Calculated properties

When the Znᵢ defect in molybdenite (MoS₂) (space group P6₃/mmc) is calculated with r2SCAN+rVV10 with HSE06 band edges (remark: a lower state may be missing), the (2+/+) thermodynamic transition level above the valence band edge is 0.54 eV, the (2+/+) thermodynamic transition level below the conduction band edge is 0.93 eV, the (+/0) thermodynamic transition level above the valence band edge is 0.86 eV and the (+/0) thermodynamic transition level below the conduction band edge is 0.62 eV.

We ran DD-RSH-CAM on interstitial Si in Dy2O3 (space group Ia-3) (remark: a lower state may be missing; the host's gap may be too wide; this method missed its lab check; 4f levels left out) and found that its (4+/2+) thermodynamic transition level above the valence band edge is 4.46 eV, its (4+/2+) thermodynamic transition level below the conduction band edge is 2.28 eV, its (2+/0) thermodynamic transition level above the valence band edge is 5.27 eV and its (2+/0) thermodynamic transition level below the conduction band edge is 1.46 eV.

We ran DD-RSH-CAM on the Bᵢ defect in cristobalite-like GeSe₂ (space group I4̄2d) (remark: a lower state may be missing; this method missed its lab check) and found that its (0/−) thermodynamic transition level above the valence band edge is 1.61 eV and its (0/−) thermodynamic transition level below the conduction band edge is 1.27 eV.

When substitutional N at the O site in a-InGaZnO with In:Ga:Zn = 5:1:6 (O site coordinated by two Zn (2.02, 2.24 Å) and two In (2.14, 2.36 Å) in the pristine host) is calculated with HSE (remark: a learned potential made the glass; not checked against measurements, and a related check on crystals missed; one site in one model), the (+/−) thermodynamic transition level above the valence band edge is 1.98 eV.

When the Si_O defect in A-type La₂O₃ (2d site, first shell 4 × La + 3 × O, average neighbour distance 2.60 Å) is calculated with HSE (remark: r2SCAN misplaces the host's 4f levels; an unsure finite-size correction; the host's gap may be too narrow), the (6+/4+) thermodynamic transition level above the valence band edge is 3.04 eV and the (6+/4+) thermodynamic transition level below the conduction band edge is 2.23 eV.

We ran G₀W₀@r2SCAN + r2SCAN relaxation energies on the C_Sc defect in C-type Sc₂O₃ (Wyckoff position 24d, coordinated by 6 O at an average distance of 2.12 Å) (remark: the host's gap may be too narrow; not converged with the cell's size; not checked against measurements) and found that its (+/−) thermodynamic transition level above the valence band edge is 4.63 eV.

When the Ta_Mg defect in tetragonal MgF₂ is calculated with DD-RSH-CAM (remark: spin-orbit coupling matters here, and is left out; less sure for a partly filled d or f shell; the host's gap may be too wide), the (3+/2+) thermodynamic transition level above the valence band edge is 6.13 eV, the (3+/2+) thermodynamic transition level below the conduction band edge is 8.07 eV, the (2+/+) thermodynamic transition level above the valence band edge is 8.21 eV, the (2+/+) thermodynamic transition level below the conduction band edge is 5.99 eV, the (+/0) thermodynamic transition level above the valence band edge is 10.51 eV and the (+/0) thermodynamic transition level below the conduction band edge is 3.69 eV.

We ran DD-RSH-CAM on the Auᵢ defect in alpha-quartz SiO₂ (remark: a lower state may be missing; spin-orbit coupling matters here, and is left out; less sure for a partly filled d or f shell; the host's gap may be too wide; this method missed its lab check) and found that its (+/−) thermodynamic transition level above the valence band edge is 7.39 eV and its (+/−) thermodynamic transition level below the conduction band edge is 3.53 eV.

When an extra Sr atom in organosilicate glass (SiCOH) with CH2 as a quarter of its bridges (mean over cells' lowest sites) is calculated with HSE06 on r2SCAN geometries (remark: not checked against measurements; the glass is a bond-switching model), the (2+/0) thermodynamic transition level above the valence band edge is 3.96 eV.

We ran DD-RSH-CAM on Zn on In's site in InAl7N8 (space group Cm) (an ordered alloy) (remark: a charge may not be stable; a lower state may be missing; this method missed its lab check) and found that its (+/0) thermodynamic transition level above the valence band edge is 0.60 eV, its (+/0) thermodynamic transition level below the conduction band edge is 4.62 eV, its (0/−) thermodynamic transition level above the valence band edge is 1.41 eV and its (0/−) thermodynamic transition level below the conduction band edge is 3.81 eV.

We ran r²SCAN on the S_O defect in InGaZnO₄ (indium gallium zinc oxide) (space group P2/m) (cation-ordered model, O sublattice site surrounded by 1 Ga + 3 In at 2.15 Å on average, spin moment 1 μB at charge +1 and 0 μB at charge 0, higher-energy local minimum at charge +1) (remark: one charge is never the lowest (negative U); one charge would lose its carrier to a band; this method missed its lab check) and found that its (+/0) thermodynamic transition level above the valence band edge is -0.12 eV and its (+/0) thermodynamic transition level below the conduction band edge is 1.91 eV.

We ran PBEsol on r2SCAN geometries on sp²-bonded a-BN with one extra Sn atom (mean over the most stable site of each cell) (remark: not checked against measurements; the glass is a bond-switching model; the guest binds to a flaw of the glass in some cells; an electronic state is unsure; charge or spin leaves the guest in some cells) and found that its (2+/0) thermodynamic transition level above the valence band edge is 0.91 eV.

We ran r2SCAN with HSE06 band edges on Si on F's site in CaF2 (space group Fm-3m) (remark: a charge may not be stable; the host's gap may be too narrow) and found that its (+/0) thermodynamic transition level above the valence band edge is 6.70 eV, its (+/0) thermodynamic transition level below the conduction band edge is 2.75 eV, its (0/−) thermodynamic transition level above the valence band edge is 6.75 eV and its (0/−) thermodynamic transition level below the conduction band edge is 2.69 eV.

When the W_Zr defect in monoclinic ZrO₂ is calculated with G₀W₀@r2SCAN + r2SCAN relaxation energies (remark: spin-orbit coupling matters here, and is left out; less sure for a partly filled d or f shell; a charge may not be stable; the host's gap may be too narrow; not converged with the cell's size; not checked against measurements), the (−/2−) thermodynamic transition level above the valence band edge is 5.36 eV.

We ran r²SCAN on a N_C-B_C pair in 3C-SiC (charge-state-specific ground-state geometry) (remark: not checked against measurements) and found that its (+/0) thermodynamic transition level above the valence band edge is 0.06 eV, its dε(+1/0)/dP, referenced to the VBM is 1 meV/GPa and its d[EC − ε(+1/0)]/dP is -4 meV/GPa.

We ran r²SCAN on a vacancy of Hf in HfSiO4 (space group I41/amd) (net spin 0 μB at charge 0 and 1 μB at charge -1) (remark: one charge is never the lowest (negative U); this method missed its lab check) and found that its (0/−) thermodynamic transition level above the valence band edge is 0.85 eV and its (0/−) thermodynamic transition level below the conduction band edge is 5.14 eV.

We ran HSE on nitrogen incorporated in place of oxygen in an amorphous Ga-Zn-O network (Ga-to-Zn ratio of 1 to 5) (O site, original bond lengths 1.81 Å (Ga), 1.86 Å (Zn), 1.92 Å (Zn)) (remark: a learned potential made the glass; not checked against measurements, and a related check on crystals missed; one site in one model; includes a lasting rearrangement of the glass) and found that its (+/−) thermodynamic transition level above the valence band edge is 2.04 eV.

When an extra In atom in H-free amorphous silicon oxycarbide with 9% C (mean over the most stable site of each cell) is calculated with r2SCAN+rVV10 on r2SCAN geometries (remark: not checked against measurements; the glass is a bond-switching model; charge or spin leaves the guest in some cells), the (+/0) thermodynamic transition level above the valence band edge is 3.78 eV.

When an extra Ca atom in amorphous SiO2 of ordinary density, built by bond switching (mean over cells' lowest sites) is calculated with HSE06 on r2SCAN geometries (remark: not checked against measurements; the glass is a bond-switching model), the (2+/0) thermodynamic transition level above the valence band edge is 4.70 eV.

We ran HSE on interstitial Cl in zinc-blende GaAs (space group F-43m) (remark: a lower state may be missing; spin-orbit coupling matters here, and is left out; this method missed its lab check) and found that its (+/−) thermodynamic transition level above the valence band edge is 1.00 eV and its (+/−) thermodynamic transition level below the conduction band edge is 0.36 eV.

We ran r²SCAN on substitutional N at the O site in a-InGaZnO with In:Ga:Zn = 1:2:1 (on a host O site, original nearest neighbours Ga (1.82 Å), Ga (1.90 Å) and In (2.20 Å)) (remark: a learned potential made the glass; not checked against measurements, and a related check on crystals missed; one site in one model) and found that its (+/−) thermodynamic transition level above the valence band edge is 0.80 eV.

When S_O in free-standing monolayer SnO is calculated with HSE (remark: the defect holds the carrier little better than the perfect sheet does; an unsure charge correction; a charge is only barely stable; such values missed their lab check), the (−/2−) thermodynamic transition level above the valence band edge is 3.61 eV, the (−/2−) thermodynamic transition level below the conduction band edge is 0.38 eV and the absolute (-1/-2) transition level (vacuum level = 0) is -2.49 eV.

We ran HSE on a V_Mg-F_O pair in rocksalt MgO (charge-state-specific ground-state geometry) (remark: not checked against measurements) and found that its (+/0) thermodynamic transition level above the valence band edge is 0.30 eV, its dε(+1/0)/dP, referenced to the VBM is -4 meV/GPa and its d[EC − ε(+1/0)]/dP is 69 meV/GPa.

When the N_O defect in sapphire (Al₂O₃) is calculated with G₀W₀@r2SCAN + r2SCAN relaxation energies (remark: the host's gap may be too narrow; not converged with the cell's size; not checked against measurements), the (0/−) thermodynamic transition level above the valence band edge is 3.71 eV.

We ran G₀W₀@r2SCAN + r2SCAN relaxation energies on the Tiᵢ defect in C (space group Fd3̄m) (remark: a lower state may be missing; not converged with the cell's size; less sure for a partly filled d or f shell; an unsure finite-size correction; the host's gap may be too narrow; not checked against measurements) and found that its (2+/+) thermodynamic transition level above the valence band edge is 0.77 eV.

When the In_Al defect in alpha-AlF₃ is calculated with r2SCAN with HSE06 band edges (remark: a charge may not be stable; the host's gap may be too narrow), the (0/−) thermodynamic transition level above the valence band edge is 9.14 eV, the (0/−) thermodynamic transition level below the conduction band edge is 1.37 eV, the (−/2−) thermodynamic transition level above the valence band edge is 9.30 eV and the (−/2−) thermodynamic transition level below the conduction band edge is 1.21 eV.

We ran rev-vdW-DF2 on Se_Ga in free-standing monolayer GaSe (remark: such values missed their lab check) and found that its (+/0) thermodynamic transition level above the valence band edge is 0.08 eV, its (+/0) thermodynamic transition level below the conduction band edge is 1.79 eV, its absolute (+1/0) transition level (vacuum level = 0) is -5.94 eV, its (0/−) thermodynamic transition level above the valence band edge is 0.91 eV, its (0/−) thermodynamic transition level below the conduction band edge is 0.95 eV and its absolute (0/-1) transition level (vacuum level = 0) is -5.11 eV.

When Ge on S's site in free-standing monolayer 2H-WS2 is calculated with r2SCAN+rVV10 (remark: such values missed their lab check), the (−/2−) thermodynamic transition level above the valence band edge is 2.17 eV, the (−/2−) thermodynamic transition level below the conduction band edge is -0.20 eV and the absolute (-1/-2) transition level (vacuum level = 0) is -3.78 eV.

When Be on Al's site in wurtzite AlN (space group P63mc) is calculated with r2SCAN with HSE06 band edges + a polaron self-interaction correction (remark: the host's gap may be too narrow; this method missed its lab check), the (0/−) thermodynamic transition level above the valence band edge is 1.28 eV and the (0/−) thermodynamic transition level below the conduction band edge is 4.32 eV.

When Zn on Si's site in β-Si3N4 (space group P63/m) (net spin 2 μB at charge 0 and 1 μB at charge -1) is calculated with HSE, the (0/−) thermodynamic transition level above the valence band edge is 0.65 eV and the (0/−) thermodynamic transition level below the conduction band edge is 5.11 eV.

We ran DD-PBE0 on r2SCAN geometries on an extra Al atom in amorphous Al2SiO5 (mean over cells' lowest sites) (remark: not checked against measurements; a learned potential made the glass; a charge between them is left out, as it didn't stay on the guest) and found that its (3+/+) thermodynamic transition level above the valence band edge is 4.97 eV.

When OH at the Se site of a free-standing CdI2-type (1T) ZrSe₂ monolayer is calculated with r2SCAN+rVV10+SOC (remark: depends on the cell's size; one charge is never the lowest in HSE06 (negative U); such values missed their lab check), the (0/−) thermodynamic transition level above the valence band edge is 0.52 eV, the (0/−) thermodynamic transition level below the conduction band edge is 0.17 eV and the absolute (0/-1) transition level (vacuum level = 0) is -5.31 eV.